Formula; Space group; Method; Bulk modulus [GPa]; measured
BaPbZr2O6; Cmcm; MACE-MPA-0 (machine-learned potential); 107; -
CdO; F-43m; DFT (PBEsol); 107; CdO (Fm-3m): bulk modulus = 140 GPa